First-principles data

- hexagonal SrNi (space group P63/mmc, No. 194): r2SCAN+rVV10 layer thickness between outermost nuclei 3.88 Å, layer strain when freed 1.3 %, layer spacing in the crystal 7.92 Å, shortest contact between layers 4.56 Å
- Bi2ZnO4 (space group C2/m): r2SCAN+rVV10 layer thickness between outermost nuclei 3.56 Å, layer spacing in the crystal 6.03 Å, shortest contact between layers 2.89 Å
- rhombohedral La4S3 (space group R-3m, No. 166): r2SCAN+rVV10 layer thickness between outermost nuclei 10.10 Å, layer strain when freed -0.3 %, layer spacing in the crystal 13.57 Å, shortest contact between layers 4.15 Å
- monoclinic InBrF (space group C2/m, No. 12): r2SCAN+rVV10 layer thickness between outermost nuclei 5.22 Å, layer spacing in the crystal 7.72 Å, shortest contact between layers 3.86 Å
- monoclinic Y2BC (space group C2/m, No. 12): r2SCAN+rVV10 layer thickness between outermost nuclei 3.08 Å, layer spacing in the crystal 6.11 Å, shortest contact between layers 3.91 Å
- rhombohedral chromium disulfide (CrS2) (space group R3m, No. 160): r2SCAN+rVV10 layer thickness between outermost nuclei 2.91 Å, layer strain when freed -0.2 %, layer spacing in the crystal 6.05 Å, shortest contact between layers 3.61 Å
- rhombohedral La4Se3 (space group R-3m, No. 166): r2SCAN+rVV10 layer thickness between outermost nuclei 10.65 Å, layer strain when freed -0.3 %, layer spacing in the crystal 14.04 Å, shortest contact between layers 4.08 Å
- C12H8CuN4O2 (space group P21): r2SCAN+rVV10 layer thickness between outermost nuclei 9.29 Å, layer spacing in the crystal 7.88 Å, shortest contact between layers 2.52 Å
- MoO2 (space group R3m): r2SCAN+U+rVV10 layer thickness between outermost nuclei 2.43 Å, layer strain when freed 0.0 %, layer spacing in the crystal 4.92 Å, shortest contact between layers 2.98 Å
- hexagonal LaHBr2 (space group P63/mmc, No. 194): r2SCAN+rVV10 layer thickness between outermost nuclei 3.91 Å, layer strain when freed 0.0 %, layer spacing in the crystal 6.98 Å, shortest contact between layers 3.88 Å
- monoclinic CaGeBr4 (space group C2, No. 5): r2SCAN+rVV10 layer thickness between outermost nuclei 3.17 Å, layer strain when freed 0.0 %, layer spacing in the crystal 6.25 Å, shortest contact between layers 3.90 Å
- orthorhombic NaW2O2Br6 (space group Imm2, No. 44): r2SCAN+U+rVV10 layer thickness between outermost nuclei 3.59 Å, layer strain when freed 0.0 %, layer spacing in the crystal 6.37 Å, shortest contact between layers 3.83 Å
- triclinic GeTeSe (space group P1, No. 1): r2SCAN+rVV10 layer thickness between outermost nuclei 4.81 Å, layer spacing in the crystal 7.24 Å, shortest contact between layers 3.74 Å
- orthorhombic ZrGeTe4 (space group Cmc21, No. 36): r2SCAN+rVV10 layer thickness between outermost nuclei 7.45 Å, layer spacing in the crystal 8.10 Å, shortest contact between layers 3.69 Å
- rhombohedral Zr3TaTe8 (space group R-3m, No. 166): r2SCAN+rVV10 layer thickness between outermost nuclei 3.63 Å, layer spacing in the crystal 7.00 Å, shortest contact between layers 4.04 Å
- monoclinic NiS6F2 (space group C2/m, No. 12): r2SCAN+rVV10 layer thickness between outermost nuclei 3.36 Å, layer spacing in the crystal 5.35 Å, shortest contact between layers 2.97 Å
- monoclinic InGaS3 (space group C2/m, No. 12): r2SCAN+rVV10 layer thickness between outermost nuclei 8.06 Å, layer spacing in the crystal 9.91 Å, shortest contact between layers 3.65 Å
- triclinic NaSeBr4 (space group P-1, No. 2): r2SCAN+rVV10 layer thickness between outermost nuclei 3.16 Å, layer spacing in the crystal 6.06 Å, shortest contact between layers 3.64 Å
- MnAsS4 (space group C2/m): r2SCAN+rVV10 layer thickness between outermost nuclei 2.73 Å, layer strain when freed -0.2 %, layer spacing in the crystal 5.73 Å, shortest contact between layers 3.60 Å
- SiP (space group C2/m): r2SCAN+rVV10 layer thickness between outermost nuclei 4.69 Å, layer spacing in the crystal 6.88 Å, shortest contact between layers 3.67 Å
- orthorhombic TaNiSe3 (space group Ama2, No. 40): r2SCAN+rVV10 layer thickness between outermost nuclei 7.89 Å, layer spacing in the crystal 10.80 Å, shortest contact between layers 3.45 Å
- monoclinic CH2HgN5 (space group P21/c, No. 14): r2SCAN+rVV10 layer thickness between outermost nuclei 0.24 Å, layer spacing in the crystal 3.05 Å, shortest contact between layers 2.86 Å
- monoclinic ZrSe2S (space group P21/m, No. 11): r2SCAN+rVV10 layer thickness between outermost nuclei 6.06 Å, layer spacing in the crystal 9.28 Å, shortest contact between layers 3.90 Å
- rhombohedral niobium disulfide (NbS2) (space group R3m, No. 160): r2SCAN+rVV10 layer thickness between outermost nuclei 3.12 Å, layer strain when freed 0.0 %, layer spacing in the crystal 6.13 Å, shortest contact between layers 3.56 Å